Compound & System & Theory & Remark & Result \\
\hline
H-terminated Si(110) (apart from the reaction site) & band of the bend of GeH bonded to two Ge and two Si (2 modes per cell) at the reacting site after the step GeH3* → GeH* + H2(g) (at two bonded surface atoms (Ge-GeH3 and Ge-H)), 1.3 nm² cell & PBEsol & not checked against measurements; the product may have lower forms & out-of-plane IR intensity per cell 2.2 km/mol \\
(101)-oriented alpha-cristobalite SiO2 with 4.9 Q3 Si-OH surface sites per nm² & band of the Si-O stretch of OH bonded to Si (mixed with the bend of OH bonded to Si; motion of the slab's own bonds; 4 modes per cell) at the reacting site before the step O-H* + GaMe3 → O-GaMe2* + CH4, 1.6 nm² cell & PBEsol & not checked against measurements; rough, from few k-points & in-plane infrared intensity I_x + I_y per cell 610 km/mol \\
hydroxylated α-Al2O3(0001) with a bridging OH density of 15.3 nm⁻² & band of the antisymmetric Si-C stretch of CH3 bonded to Si (mixed with the rock of CH3 bonded to Si; 2 modes per cell) at the reacting site after the step O-H* + SiMe3(NMe2) → O-SiMe3* + HNMe2, 1.4 nm² cell & PBEsol & not checked against measurements; the product may have lower forms & out-of-plane IR intensity per cell 2.1 km/mol \\
pristine Mo(110) slab & band of the scissor of CH2 bonded to C and S (one mode per cell) at the reacting site after the step EtSH → SEt* + H* (EtSH dissociates at a bond to H), 1.1 nm² cell & PBEsol & not checked against measurements; the product may have lower forms & out-of-plane IR intensity per cell 0.6 km/mol \\
β-Si3N4(0001) with 6.0 NH2 and 6.0 NH per nm² & band of the symmetric Hf-O stretch of O bonded to C and Hf (one mode per cell) at the reacting site after the step N-H* + Hf(OMe)4 → N-Hf(OMe)3* + MeOH, 1.5 nm² cell & rev-vdW-DF2 & not checked against measurements; the product may have lower forms; less sure, as it couples to atoms that were held & out-of-plane IR intensity per cell 14 km/mol \\
amorphous InGaZnO4 surface carrying 6.9 × 10¹⁴ OH/cm² & band of the O-H stretch of hydrogen-bonded OH bonded to In and Zn (one mode per cell), 1.2 nm² cell & PBEsol & not checked against measurements; one small patch, and a learned potential made the glass & out-of-plane IR intensity per cell 8.4 km/mol \\
OH/H-terminated Ge(100)-(2×1) (one of each per dimer, all OH on the same side of the dimer row) & band of the antisymmetric C-H stretch of CH3 bonded to N (the lower in wavenumber of 2 such; 9 modes per cell) at the reacting site after the step O-H* + Hf(NMe2)4 → O-Hf(NMe2)3* + HNMe2, 1.3 nm² cell & rev-vdW-DF2 & not checked against measurements; the product may have lower forms & out-of-plane IR intensity per cell 76 km/mol \\
hydroxyl-terminated monoclinic HfO2(-111) with 2.3 terminal and 2.3 bridged OH per nm² & band of the Hf-O stretch of OH bonded to two Hf (mixed with the skeletal bend at Hf bonded to three Cl and three O; one mode per cell) at the reacting site before the step O-HfCl3* + H2O → O-HfCl2(OH)* + HCl (earlier: HfCl4 binds at O-H and loses Cl as HCl), 1.3 nm² cell & r2SCAN+rVV10 & not checked against measurements; less sure, as it couples to atoms that were held & out-of-plane IR intensity per cell 4.2 km/mol \\